| Compound | Space group | System | Method | Remark | Result |
|---|---|---|---|---|---|
| Fe$_5$ZnO$_8$ (iron zinc oxide) | F$\bar{4}$3m | +2.4% uniaxial deformation along [110], cell otherwise fixed | PBE | doubtful | electronic density of states near the Fermi level (within about 0.4 eV) 0.495 states/eV per atom; near-E$_F$ spin polarization -45.37 % |
| cubic vacancy-ordered double perovskite rubidium hexaiodotellurate | - | - | r2SCAN | - | formation energy -1.0 eV atom⁻¹ |
| RuCo$_3$Si$_8$ (ruthenium cobalt silicide) | C2/m | at p = 5 GPa | GFN1-xTB (tight binding) | - | volume per atom 14 Å³ per atom |
| Li$_4$MgPbO$_4$ (lithium magnesium lead oxide) | C2/m | - | PBE+D3(BJ) | doubtful: it includes the strain energy of another functional's geometry | formation energy -1.8 eV atom⁻¹ |